1. TiMoGe4 in C2/m: r2SCAN λep 0.308, electron mean free path λ (300 K) 9.403 nm
2. Y2ScZrP4 in P2/m: r2SCAN λep 0.215, electron mean free path λ (300 K) 14.15 nm
3. fcc Pd: PBEsol λep 0.329, electron mean free path λ (300 K) 7.671 nm
4. NbRuAl in Cmcm, orthorhombic: r2SCAN λep 0.702, electron mean free path λ (300 K) 4.452 nm
5. Ta6C5 in C2/m, monoclinic: r2SCAN λep 0.543, electron mean free path λ (300 K) 5.549 nm
6. Zn3Ag in Cmmm, orthorhombic: PBEsol λep 0.408, electron mean free path λ (300 K) 15.79 nm; vs measured: Ag0.25Zn0.75 (alloy, P63/mmc): electron–phonon coupling constant = 0.312
7. In2NAs in P3m1, trigonal, biaxially strained by +3% in the (10-10) plane: r2SCAN (remark: doubtful) λep 0.269, electron mean free path λ (300 K) 11.12 nm
8. Ti2VGe6 in C222, orthorhombic: r2SCAN λep 0.298, electron mean free path λ (300 K) 8.651 nm
9. NbZrCN in Pmm2, orthorhombic: r2SCAN λep 0.379, electron mean free path λ (300 K) 9.489 nm
10. beta-Sn in I41/amd, +3% uniaxial strain along [110], other dimensions held: r2SCAN λep 0.892, electron mean free path λ (300 K) 7.337 nm; vs measured: unstrained Sn (I41/amd): electron–phonon coupling constant = 0.72 (tunnelling)
11. Sc2Ru3Ga in Cmmm, orthorhombic, at the lattice parameters of Sc2Ru3Sn: PBEsol λep 0.489, electron mean free path λ (300 K) 4.684 nm
12. MgYRh4 in F-43m, cubic: r2SCAN λep 0.524, electron mean free path λ (300 K) 4.206 nm
13. AgCu2 in Immm: PBEsol λep 0.149, electron mean free path λ (300 K) 34.18 nm
14. WMoRuPt in Pmmm, orthorhombic: r2SCAN λep 0.480, electron mean free path λ (300 K) 8.620 nm
15. In3NAsSb in P3m1, trigonal, [1-100] axis strained by +1%, remaining dimensions unchanged: PBEsol (remark: doubtful) λep 0.397, electron mean free path λ (300 K) 5.914 nm
16. IrPt7 in Fm-3m, cubic: PBEsol λep 0.534, electron mean free path λ (300 K) 3.914 nm
17. Nb3Pd in Cmmm, orthorhombic: r2SCAN λep 0.614, electron mean free path λ (300 K) 4.767 nm
18. Nb2PtAu in Cmmm, orthorhombic: r2SCAN λep 0.396, electron mean free path λ (300 K) 8.284 nm
19. ZnSc2In in Cmcm, orthorhombic: PBEsol (remark: doubtful: the cells may differ in a second way, such as a distortion that only some of them made, so their differences needn't come from the stated change) λep 0.209, electron mean free path λ (300 K) 5.590 nm
20. CaAg2 in Imma, orthorhombic: PBEsol λep 0.179, electron mean free path λ (300 K) 20.68 nm
21. TaHfV2N4 in Pmm2, orthorhombic, at the lattice parameters of TaNbV2N4: PBEsol λep 0.286, electron mean free path λ (300 K) 4.666 nm
22. ZrSi2 in Cmmm, orthorhombic: r2SCAN λep 0.365, electron mean free path λ (300 K) 9.934 nm
23. VW in Amm2, orthorhombic: PBEsol λep 0.445, electron mean free path λ (300 K) 7.782 nm
24. IrCu3 in Pmm2: r2SCAN λep 0.364, electron mean free path λ (300 K) 7.507 nm